DFT results

r2SCAN with HSE06's shift run on amorphous Sn–Al–In–O (18.8 at.% Sn, 10.9 at.% Al, 6.5 at.% In and 63.8 at.% O) (remark: a learned potential made the glass) finished: refractive index at 633 nm = 1.981
r2SCAN+rVV10 run on amorphous Ge2Si5Te3 (remark: a learned potential made the glass) finished: density = 4.096 g/cm³, Young's modulus = 48.5 GPa, mean coordination = 3.40, mean bond length = 2.468 Å, formation energy = 0.119 eV/atom